{"compound": "underdense amorphous InGaZnO4 of density 5.53 g/cm³", "system": "O atom (bonded to 3 In; 3.85 Å from the defect) at interstitial H (charge -1; as H on metal; nearest metals Ga at 1.6 Å, Zn at 1.7 Å, Ga at 3.1 Å, Ga at 3.1 Å and Ga at 3.1 Å)", "method": "r2SCAN", "remark": "not checked against measurements; a learned potential made the glass; usually not the lowest form at this charge; without the cell's charged background, about 0.2 eV higher per unit of positive charge; with the core hole its sign may differ", "initial-state oxygen 1s core-electron binding energy minus its mean value in the film without defects [eV]": -0.87, "initial-state oxygen 1s core-electron binding energy minus that of the same atom without the defect [eV]": -0.11}